{"compound": "the reaction RhH(PF3)4* → RhH(PF3)3* + PF3* on Si-terminated MnP-type RhSi(011) (axes b < a < c)", "method": "rev-vdW-DF2", "remark": "this method puts whole depositions too far uphill", "reaction energy for separately adsorbed reactants and products [eV]": -2.32}
{"compound": "amorphous SiO2 with 4.1 OH per nm²", "system": "RuO4 adsorbed on a full inhibitor layer of octylphosphonic acid (bound by OctPO3H2 + OH* → PC8H18O3* + H2O; 4.1 per nm²), less one molecule per cell,, 1.45 nm² cell", "method": "HSE06-D3(BJ)//r²SCAN+rVV10", "remark": "not checked against measurements; one patch of a glass that a learned potential made; the reference layer relaxed to a lower form; the slab has a lower form", "energy change on adsorption of the intact molecule (negative if bound) [eV]": -0.58}
{"compound": "diamond cubic Si", "system": "N at an interstitial site, charge 0, spin 1/2, about Cs symmetry, nucleus: Si with 4 Si at 2.33 to 2.36 Å, 3.72 Å from the atom with the most spin, mean of 2 alike", "method": "r²SCAN on HSE06 geometries", "remark": "the isotropic part lacks core polarization", "²⁹Si a_iso [MHz]": -24.4, "axial component b of the ²⁹Si hyperfine tensor (A∥ = a + 2b) [MHz]": -3.39}
{"compound": "surface reaction CHCHC(CHC)CHC_ads → CCHCCHC_ads + C2H2_ads over Ni(111)", "method": "RPBE//rev-vdW-DF2", "intrinsic activation energy of the surface step, from the adsorbed reactant [eV]": 0.90}
{"compound": "electrode reaction [VO(OH)(H2O)4]⁺ + H⁺ + e⁻ ⇄ [V(OH)2(H2O)4]⁺ in aqueous media", "method": "ωB97M-V/SMD//B3LYP-D4 with 12 explicit outer waters", "remark": "the method's mean absolute error on like measurements is 0.19 V", "standard redox potential (vs. SHE) [V]": 0.64}
{"compound": "TaF5* + NH* formation from Ta(NH)F5* on the (10-11) plane of ε-TaN with a terminating N layer", "method": "harmonic transition-state theory on RPBE//rev-vdW-DF2", "remark": "the barrier may be far too high, as the path may not begin at the reactant's lowest pose", "log10(kf/s⁻¹) at 200 °C": 6.2, "log10(kf/s⁻¹) at 300 °C": 7.4, "log10(kf/s⁻¹) at 400 °C": 8.3, "log10 of the reverse rate constant in s⁻¹ at 300 °C, per site at unit coverages": -1.0}
{"compound": "gaseous Mo(NtBu)⁻", "system": "quartet, anion of: (tert-butylimido)molybdenum", "method": "ωB97X-D3(BJ)", "E_ZPE [eV]": 3.409}
{"compound": "AlNi", "space_group": "Pm-3m", "system": "in hydrostatic tension", "method": "DFT-r2SCAN", "remark": "past the first instability in r2SCAN", "shortest interatomic distance d(Ni–Ni) at the highest stress for pairs that were neighbours before straining [angstrom]": 3.32, "length of the longest original Ni–Ni bond at the stress maximum [angstrom]": 3.32, "shortest interatomic distance d(Al–Al) at the highest stress for pairs that were neighbours before straining [angstrom]": 3.32, "length of the longest original Al–Al bond at the stress maximum [angstrom]": 3.32, "shortest interatomic distance d(Ni–Al) at the highest stress for pairs that were neighbours before straining [angstrom]": 2.87, "max. Ni-Al interatomic distance at max. stress (zero-strain neighbor list) [angstrom]": 2.87}
{"compound": "Al7InN8", "space_group": "Cm", "system": "Ta at an interstitial site, an ordered alloy, with chemical potentials relative to the elements of -3.05 eV for Ta", "method": "r²SCAN with HSE06 band edges", "remark": "a lower state may be missing; an unsure finite-size correction; not checked against measurements", "energy of formation for net charge +4 with the electron chemical potential at the VBM [eV]": 1.49, "energy of formation for net charge +3 with the electron chemical potential at the VBM [eV]": 3.24, "defect formation enthalpy with the Fermi energy at midgap [eV]": 10.04}
{"compound": "protolytic elimination of CH3CHCH2 from Rh(CH2CHCH2)(CO)2 + CH3OH to form Rh(CH3O)(CO)2 in the gas phase", "method": "transition-state theory with Eckart tunneling on PW6B95-D3(BJ)//ωB97X-D3(BJ)", "remark": "the same calculation in ωB97M-V missed its lab check on rates", "log₁₀[k∞(100 °C)/(cm³ molec⁻¹ s⁻¹)]": -23.6, "log₁₀[k∞(200 °C)/(cm³ molec⁻¹ s⁻¹)]": -21.7, "log₁₀[k∞(300 °C)/(cm³ molec⁻¹ s⁻¹)]": -20.4, "log₁₀[k∞(400 °C)/(cm³ molec⁻¹ s⁻¹)]": -19.4}
{"compound": "the reaction HF* → F* + H* on Ir(211) precovered with 14.6 F per nm²", "system": "1.09 nm² cell", "method": "harmonic transition-state theory on r²SCAN+rVV10//rev-vdW-DF2", "remark": "the same calculation in rev-vdW-DF2 missed its lab check on clean surfaces' barriers; an adsorbed state may be short-lived; the layer has a lower arrangement that the search missed; the layer rearranges into a higher form than its reference, and a lower one may exist; only an estimate, as no saddle converged", "log10(kf/s⁻¹) at 200 °C": -1.6, "log10(kf/s⁻¹) at 300 °C": 0.6, "log10(kf/s⁻¹) at 400 °C": 2.1}
{"compound": "electron-attachment-induced cleavage of vapor-phase ScCl3(OH2) into neutral ScCl2(OH2) and the atomic chlorine anion", "method": "r²SCAN-D4//ωB97X-D3(BJ)", "remark": "not checked against measurements", "thermochemical threshold at 0 K [eV]": 1.70}
{"compound": "wurtzite GaN with Mg on 4.17% of the cation sites and Ta on 2.08% of the cation sites", "system": "stress-free, one quasi-random Ga45Mg2TaN48 cell", "method": "DFT-HSE06", "remark": "not checked against measurements", "kt² [%]": 1.9}
{"compound": "rock salt AlN with In on 41.7% of the cation sites", "system": "stress-free, one quasi-random Al28In20N48 cell", "method": "r²SCAN+rVV10", "effective coordination number around Al": 5.3, "d_mean(Al), bond length [angstrom]": 2.059, "effective coordination number around In": 5.8, "d_mean(In), bond length [angstrom]": 2.243, "effective coordination number around N": 5.2, "d_mean(N), bond length [angstrom]": 2.119}
{"compound": "amorphous hydrogenated silicon-rich nitride (SiN:H) with 13 atomic percent hydrogen (simulation cell Si52N56H16)", "system": "one H2O molecule, at one cell's bottleneck, in a ring of 8 Si and 6 N atoms, centred 1.73 Å from the nearest atom of the undisturbed glass, closest contact H to H 1.19 Å", "method": "PBE0-D3(BJ) on r²SCAN+rVV10 geometries", "remark": "not checked against measurements; the glass is a bond-switching model; for the intact gas, which may also react with the glass", "permeation activation energy EP (maximum along the most favorable pathway through the glass, measured from the free gas) [eV]": 4.18, "diffusion energy barrier ΔE_diff (top of the easiest pathway through the glass, with the lowest-energy site as zero) [eV]": 4.75}
{"compound": "free pair of neutral silicon and thallium atoms", "system": "lowest electronic state found, head-on collision, by centre-of-mass energy", "method": "scalar-relativistic LDA", "remark": "not checked against measurements", "distance of closest approach at 300 eV [angstrom]": 0.828, "distance of closest approach at 1000 eV [angstrom]": 0.586, "distance of closest approach at 3000 eV [angstrom]": 0.4084}
{"compound": "a-InGaZnO4 (cooling rate 3 K/ps)", "system": "Ga atom (bonded to 4 O; 2.54 Å from the defect) at interstitial H (charge +1; as a hydroxyl; nearest metals Ga at 2.5 Å, Ga at 2.5 Å, In at 2.7 Å, In at 2.7 Å and In at 3.0 Å)", "method": "LAK on r²SCAN geometries", "remark": "such values missed their lab check; a learned potential made the glass", "⁷¹Ga quadrupolar coupling constant C_Q [MHz]": 21.4}
{"compound": "bixbyite In2O3", "space_group": "Ia-3", "system": "C on O's site next to Ge on In's site, charge +3, C1 symmetry, atom: the defect's C, with 2 O and 1 Ge as neighbours", "method": "DFT-r2SCAN", "ωE (stiffest axis, all other atoms clamped) [1/cm]": 1181, "second-highest vibrational wavenumber from the single-atom partial Hessian (all other atoms frozen) [1/cm]": 1105, "lowest vibrational wavenumber from the single-atom partial Hessian (all other atoms frozen) [1/cm]": 579}
{"compound": "gas-phase reaction In(OEt) → In(OH) + C2H4", "method": "ωB97M-V//PBE0-D3(BJ)", "remark": "not checked against measurements", "molar enthalpy of reaction, Δ_rH_m, at 298 K [kJ mol⁻¹]": 50.9, "Gibbs free energy of reaction at 298 K and 1 bar [kJ mol⁻¹]": 8, "Gibbs free energy of reaction at 500 K and 1 bar [kJ mol⁻¹]": -24, "Gibbs free energy of reaction at 700 K and 1 bar [kJ mol⁻¹]": -56}
{"compound": "antipolar orthorhombic (Pbca) HfO2 with La on 6.25% of the cation sites, Al on 6.25% of the cation sites and compensating vacancies on 3.12% of the O sites", "system": "stress-free, one quasi-random Hf28La2Al2O62 cell", "method": "r²SCAN+rVV10", "cell volume normalised by the number of cation sites [Å^3]": 33.22}
{"compound": "gas-phase reaction ZnHMe → ZnH + Me", "method": "PBE0-D3(BJ)", "R(Zn-C_LG) in the reactant, LG = leaving group [angstrom]": 1.926, "overall Wiberg-Mayer bond order between the leaving ligand and the rest of the complex": 0.51, "relaxed stretching force constant of the bond being broken [N/m]": 231, "net charge on the dissociating ligand in the undissociated reactant from Bader analysis [e]": -0.40, "electronic dissociation energy to unrelaxed fragments [kJ mol⁻¹]": 352}
{"compound": "Si etch reaction in which HF2⁻(aq) accompanied by NH4⁺(aq) cleaves the Si-Si bond of the model cluster SiH2(SiH3)-SiH3", "system": "3 further explicit waters, etchant at 1 mol/L, its parts already together, associative path", "method": "DLPNO-CCSD(T)/CBS//B3LYP-D4 plus ωB97M-V/SMD solvation", "remark": "this method missed its lab check", "largest free energy barrier at 25 °C measured from the reactants or any preceding minimum [kJ mol⁻¹]": 108.9, "lg(k/s⁻¹) per bond from Eyring theory at 25 °C and c(preassociated etchant) = 1 mol/L": -6.3}
{"compound": "P-for-Ni substitution at the coincidence-type interphase boundary between (110)-oriented NiAl and (0001)-oriented Ru", "system": "one solute atom per 0.93 nm², matched at 8:15 surface cells, rotated by 30°, Ru strained by -0.2% and -2.2%", "method": "DFT-r2SCAN", "remark": "not checked against measurements; an idealized interface, with no sites tried inside the Ru; the conductor would break within itself first", "surface segregation energy of a substitutional solute from bulk NiAl onto the NiAl fracture surface (< 0 when bound) [eV]": -2.02}
{"compound": "transition state of the gas-phase oxidative addition MoCp2 + H2 → MoH2Cp2", "system": "triplet path", "method": "ωB97X-D3(BJ)", "imaginary frequency magnitude [1/cm]": 359, "Hirshfeld partial charge summed over the first reactant's atoms [e]": 0.09, "α minus β electron population on the first reactant's atoms": 1.96}
{"compound": "Ti6O", "space_group": "P-31m", "system": "r2SCAN structure", "method": "r²SCAN + Boltzmann transport with a constant mean free path", "remark": "this method missed its lab check; the mean Hall coefficient's sign depends on the scattering that is assumed; the bands' parts of the mean Hall coefficient nearly cancel, so unequal scattering could change even its sign; so anisotropic that a polycrystal's value can lie far from the mean", "normal Hall coefficient at 295 K (low field along a, negative for n-type conduction) [×10⁻¹⁰ m³/C]": -1.02, "ordinary part of the weak-field Hall coefficient at 295 K for H//c (RH < 0 if electron-like) [×10⁻¹⁰ m³/C]": 3.32, "directional mean of the ordinary Hall coefficient for ωcτ ≪ 1 at 295 K (RH < 0 for electrons) [×10⁻¹⁰ m³/C]": 0.423}
{"compound": "wurtzite GaN", "space_group": "P6_3mc", "system": "P dopant on a Ga site, charge +2, no free-carrier scattering, 1e20 defects/cm³, averaged over directions", "method": "r²SCAN + T-matrix and Boltzmann transport", "remark": "this method missed its lab check on dopants that give free carriers; the defect's scattering is probably a little low", "reduction in lattice thermal conductivity at 300 K [%]": 39, "defect-induced thermal resistivity at 300 K [m K/kW]": 2.6}
{"compound": "Ir4YB4", "space_group": "P4_2/n", "system": "r2SCAN structure", "method": "DFT-HSE06", "(ρ₀λ)_a, constant mean free path [×10⁻¹⁶ Ω m²]": 70.2, "(ρ₀λ)_c, constant mean free path [×10⁻¹⁶ Ω m²]": 15.8, "ρ0λ from the directionally averaged conductivity in the constant-mean-free-path approximation [×10⁻¹⁶ Ω m²]": 32.7}
{"compound": "indium gallium oxide (amorphous, 3 In per 1 Ga)", "system": "O atom (bonded to 1 In and 2 Ga at 1.86 to 2.11 Å), defect-free, quenched sample 4", "method": "r²SCAN with semicore states", "remark": "such values missed their lab check; a learned potential made the glass", "¹⁷O NMR quadrupolar coupling parameter C_Q [MHz]": 3.07}
{"compound": "SrF2(111)", "system": "reaction Sr(Me2amd)* + F* + H(Me2amd)(g) → Sr(Me2amd)2* + HF(g) (Me2amd = N,N'-dimethylacetamidinate) at a top Sr atom (originally bonded to 7 F), 1.29 nm² cell", "method": "rev-vdW-DF2//r²SCAN+rVV10", "remark": "not checked against measurements", "reaction energy ΔE for taking up the ligand [eV]": 1.30}
{"compound": "clean (0001) surface of ruthenium", "system": "reaction HfCl4 → HfCl3* + Cl* at a full inhibitor layer of HCOOH (bound by HCOOH → CHO2* + ½ H2; 7.6 per nm²), less one molecule per cell,, 1.57 nm² cell, gas at 10 Pa", "method": "transition-state theory on r²SCAN+rVV10", "remark": "not checked against measurements; a lower path may exist; from a constrained structure, not a true saddle; the inhibitors move aside, over an unknown barrier; the product can fall back, so it assumes a further step that takes 1 s; the top may be a constrained point on the way into the layer; with estimated vibrations", "log10(net TOF / s⁻¹) at 150 °C, without competing reactions": -16.3, "log10(net TOF / s⁻¹) at 250 °C, without competing reactions": -13.2, "log10(net TOF / s⁻¹) at 350 °C, without competing reactions": -11.1}
{"compound": "vacuum-separated HfO2 (011) slab containing 8 cation planes and constructed from the non-centrosymmetric orthorhombic structure (space group Pca2_1)", "system": "polar axis c, 1×2 cell, with 3 × (F⁻ added on the positive face and O replaced by F on the negative face) per 74 Å² cell", "method": "r²SCAN+rVV10", "remark": "not checked against measurements; includes the effect of the field from its faces' net charge; it may have no barrier to the lower form; only metastable", "surface excess stress per side of the slab, parallel to the 5.22 Å cell axis (negative if compressive) [N/m]": -1.06, "half the slab's total excess 2D stress perpendicular to the 5.22 Å lattice vector (tensile positive) [N/m]": 3.67, "excess shear stress per face along the 5.22 Å cell edge (absolute value) [N/m]": 0.37}
{"compound": "the aqueous equilibrium [Cd(OH)(H2O)5]⁺ ⇌ [Cd(OH)2(H2O)3] + H2O + H⁺", "method": "r²SCAN-D4/SMD//B3LYP-D4 with no outer waters and a literature proton hydration energy", "remark": "the same calculation in ωB97M-V/SMD missed its lab check; the method's mean absolute error on like measurements is 4.0 log units", "pKa value at 25 °C": 10.5}